Simulation summary

r2SCAN+rVV10 gives YPO$_4$(100) (I4$_1$/amd) covered by ZrTe$_2$(0001) (P$\bar{3}$m1) (remark: this method failed a lab check: work of separation) a work of separation of 0.31 J/m².

a dielectric-dependent hybrid with spin–orbit coupling gives the La$_{0.5}$Y$_{0.5}$ScO$_3$/KTaO$_3$ heterojunction, strained to La$_{0.5}$Y$_{0.5}$ScO$_3$ (001) a hole barrier from the first layer into the second of 0.013 eV, a calculated first layer's gap of 6.313 eV and a calculated second layer's gap of 3.753 eV.

r2SCAN+rVV10 with HSE06 band edges predicts that a Zr(0001) (P6$_3$/mmc)/KErTe$_2$(0001) (R$\bar{3}$m) Schottky contact (remark: this method failed a lab check: a barrier's change between two metals on one substrate; 4f levels left out) has an electron barrier of 1.82 eV and a hole barrier of -0.17 eV.

r2SCAN with HSE06 band edges gives NbRh on AlSb(001) (remark: this method failed its lab check) an electron barrier of 0.92 eV and a hole barrier of 0.65 eV.